{"compound": "Si2H6 on an unpassivated rutile SnO2(110) surface", "system": "molecular adsorption, coverage 0.78 nm⁻²", "method": "r2SCAN+rVV10", "remark": "at best metastable, as a reacted form is lower in r2SCAN+rVV10", "shortest bond from adsorbate H to surface Sn [Å]": 2.15, "largest change in Si-H bond length on adsorption [Å]": 0.029, "largest change in Si-Si bond length on adsorption [Å]": 0.004}